Simulation summary

At the DFT-r2SCAN level, As3CoMn3Ru2 (Amm2) shows an As 4s PDOS per atom integrated over occupied states of 1.6, a band center ε_4s − E_F of occupied As states of -12.85 eV, an As 4p PDOS per atom integrated over occupied states of 3.8 and a band center ε_4p − E_F of occupied As states of -5.22 eV.
According to DFT-r2SCAN, BaCr2O8Rb2 (R-3m) has a Rb 4p PDOS per atom integrated over occupied states of 6.0, an occupied Rb 4p band centre relative to the VBM of -8.08 eV, a Ba 5p PDOS per atom integrated over occupied states of 5.9, an occupied Ba 5p band centre relative to the VBM of -9.95 eV, a Cr 3d PDOS per atom integrated over occupied states of 3.9 and an occupied Cr 3d band centre relative to the VBM of -3.24 eV.
According to DFT-r2SCAN, AlHfNiPt (F-43m) has a Hf 5d PDOS per atom integrated over occupied states of 3.1, a band center ε_5d − E_F of occupied Hf states of -3.54 eV, a Ni 3d PDOS per atom integrated over occupied states of 8.9, a band center ε_3d − E_F of occupied Ni states of -1.94 eV, a Pt 5d PDOS per atom integrated over occupied states of 8.9 and a band center ε_5d − E_F of occupied Pt states of -4.60 eV.
According to r²SCAN+rVV10, AsCrTe4 (P2/m) has a Cr 3d PDOS per atom integrated over occupied states of 4.9, a band center ε_3d − E_F of occupied Cr states of -2.09 eV, an As 4s PDOS per atom integrated over occupied states of 1.9, a band center ε_4s − E_F of occupied As states of -10.87 eV, an As 4p PDOS per atom integrated over occupied states of 3.1 and a band center ε_4p − E_F of occupied As states of -4.16 eV.
According to r²SCAN+rVV10, As2AuRb5 (P6_3/mmc) has a Rb 4p PDOS per atom integrated over occupied states of 6.0, an occupied Rb 4p band centre relative to the VBM of -12.51 eV, an Au 5d PDOS per atom integrated over occupied states of 9.7, an occupied Au 5d band centre relative to the VBM of -3.97 eV, an As 4s PDOS per atom integrated over occupied states of 1.8 and an occupied As 4s band centre relative to the VBM of -9.47 eV.
According to DFT-r2SCAN, In2Ga2Al (P4/mbm) has a Ga 4p PDOS per atom integrated over occupied states of 2.1, a band center ε_4p − E_F of occupied Ga states of -3.85 eV, an Al 3p PDOS per atom integrated over occupied states of 1.8 and a band center ε_3p − E_F of occupied Al states of -3.88 eV.
According to DFT-r2SCAN, PtSc2Y (Cmcm) has an Y 4d PDOS per atom integrated over occupied states of 2.1, a band center ε_4d − E_F of occupied Y states of -1.32 eV, a Sc 3d PDOS per atom integrated over occupied states of 1.8, a band center ε_3d − E_F of occupied Sc states of -1.58 eV, a Pt 5d PDOS per atom integrated over occupied states of 8.9 and a band center ε_5d − E_F of occupied Pt states of -3.87 eV.
According to DFT-r2SCAN, Ba2Pd7 (R-3m) has a Ba 5p PDOS per atom integrated over occupied states of 6.0, a band center ε_5p − E_F of occupied Ba states of -13.00 eV, a Pd 4d PDOS per atom integrated over occupied states of 9.4 and a band center ε_4d − E_F of occupied Pd states of -2.30 eV.
At the DFT-r2SCAN level, LaCoGe3 (I4mm) shows a Ge 4s PDOS per atom integrated over occupied states of 1.4, a band center ε_4s − E_F of occupied Ge states of -8.56 eV, a Ge 4p PDOS per atom integrated over occupied states of 2.6 and a band center ε_4p − E_F of occupied Ge states of -3.33 eV.
According to r²SCAN+U, Co10Ge3O16 (R-3m) has a Co 3d PDOS per atom integrated over occupied states of 7.2, an occupied Co 3d band centre relative to the VBM of -2.74 eV, a Ge 4s PDOS per atom integrated over occupied states of 0.6, an occupied Ge 4s band centre relative to the VBM of -8.25 eV, a Ge 4p PDOS per atom integrated over occupied states of 0.9 and an occupied Ge 4p band centre relative to the VBM of -5.41 eV.
According to DFT-r2SCAN, In3Mg2Sr (P6_3/mmc) has an In 5s PDOS per atom integrated over occupied states of 1.5, a band center ε_5s − E_F of occupied In states of -5.23 eV, an In 5p PDOS per atom integrated over occupied states of 2.7 and a band center ε_5p − E_F of occupied In states of -2.29 eV.
At the DFT-r2SCAN level, BaGa2Sn6 (P4/mmm) shows a Ba 5p PDOS per atom integrated over occupied states of 6.0, a band center ε_5p − E_F of occupied Ba states of -14.04 eV, a Ga 4s PDOS per atom integrated over occupied states of 1.3, a band center ε_4s − E_F of occupied Ga states of -6.29 eV, a Ga 4p PDOS per atom integrated over occupied states of 2.3 and a band center ε_4p − E_F of occupied Ga states of -3.36 eV.
At the r²SCAN+U level, Sr3Fe2TiO9 (P-3m1) shows a Fe 3d PDOS per atom integrated over occupied states of 5.6, a band center ε_3d − E_F of occupied Fe states of -5.85 eV, a Ti 3d PDOS per atom integrated over occupied states of 2.0, a band center ε_3d − E_F of occupied Ti states of -3.40 eV, an O 2p PDOS per atom integrated over occupied states of 5.1 and a band center ε_2p − E_F of occupied O states of -2.42 eV.
According to DFT-r2SCAN, potassium pyrotellurite (P2_1/c) has a K 3p PDOS per atom integrated over occupied states of 6.0, an occupied K 3p band centre relative to the VBM of -11.72 eV, a Te 5s PDOS per atom integrated over occupied states of 1.3, an occupied Te 5s band centre relative to the VBM of -8.05 eV, a Te 5p PDOS per atom integrated over occupied states of 2.0 and an occupied Te 5p band centre relative to the VBM of -3.94 eV.
According to DFT-r2SCAN, Ga4PdPt3Y2 (P-4m2) has an Y 4d PDOS per atom integrated over occupied states of 1.9, a band center ε_4d − E_F of occupied Y states of -2.72 eV, a Pd 4d PDOS per atom integrated over occupied states of 9.2, a band center ε_4d − E_F of occupied Pd states of -3.55 eV, a Pt 5d PDOS per atom integrated over occupied states of 8.9 and a band center ε_5d − E_F of occupied Pt states of -3.78 eV.
According to r²SCAN+rVV10, C4Eu8I9N7 (P3m1) has a Eu 5d PDOS per atom integrated over occupied states of 1.0, an occupied Eu 5d band centre relative to the VBM of -4.99 eV, a Eu 4f PDOS per atom integrated over occupied states of 7.0, an occupied Eu 4f band centre relative to the VBM of -0.30 eV, a C 2p PDOS per atom integrated over occupied states of 2.0 and an occupied C 2p band centre relative to the VBM of -7.33 eV.
According to r²SCAN+rVV10, C8H11BO4 (P-1) has an O 2p PDOS per atom integrated over occupied states of 4.5 and an occupied O 2p band centre relative to the VBM of -4.71 eV.
At the r²SCAN+rVV10 level, Au2SeTe3 (P-1) shows an Au 5d PDOS per atom integrated over occupied states of 9.5, a band center ε_5d − E_F of occupied Au states of -4.97 eV, a Te 5s PDOS per atom integrated over occupied states of 1.9, a band center ε_5s − E_F of occupied Te states of -11.75 eV, a Te 5p PDOS per atom integrated over occupied states of 4.1 and a band center ε_5p − E_F of occupied Te states of -3.65 eV.
According to DFT-r2SCAN, ZrRh2Pt (P4/mmm) has a Zr 4d PDOS per atom integrated over occupied states of 2.9, a band center ε_4d − E_F of occupied Zr states of -3.10 eV, a Rh 4d PDOS per atom integrated over occupied states of 8.3, a band center ε_4d − E_F of occupied Rh states of -2.60 eV, a Pt 5d PDOS per atom integrated over occupied states of 8.8 and a band center ε_5d − E_F of occupied Pt states of -3.80 eV.
At the DFT-r2SCAN level, Pd4Pt (R-3m) shows a Pd 4d PDOS per atom integrated over occupied states of 9.2, a band center ε_4d − E_F of occupied Pd states of -2.62 eV, a Pt 5d PDOS per atom integrated over occupied states of 8.9 and a band center ε_5d − E_F of occupied Pt states of -3.24 eV.
At the DFT-r2SCAN level, Ba3NdO9Ru2 (P6_3/mmc) shows an O 2p PDOS per atom integrated over occupied states of 5.0 and an occupied O 2p band centre relative to the VBM of -3.29 eV.
According to DFT-r2SCAN, Ba3N3Ru (Cmcm) has a Ba 5p PDOS per atom integrated over occupied states of 5.9, a band center ε_5p − E_F of occupied Ba states of -13.77 eV, a Ru 4d PDOS per atom integrated over occupied states of 6.5, a band center ε_4d − E_F of occupied Ru states of -3.63 eV, a N 2p PDOS per atom integrated over occupied states of 4.3 and a band center ε_2p − E_F of occupied N states of -3.42 eV.
At the DFT-r2SCAN level, Ca4GeIn3 (P4/mmm) shows a Ge 4p PDOS per atom integrated over occupied states of 3.6 and a band center ε_4p − E_F of occupied Ge states of -1.90 eV.
At the DFT-r2SCAN level, BiP14Zn (Pnma) shows a P 3p PDOS per atom integrated over occupied states of 3.4 and a band center ε_3p − E_F of occupied P states of -5.37 eV.